DFT results

monoclinic CoPS (space group #14) was studied in GGA-PBEsol (remark: doubtful: the gap is so narrow that the bands may be inverted), where its me* equals 1.42 m_e.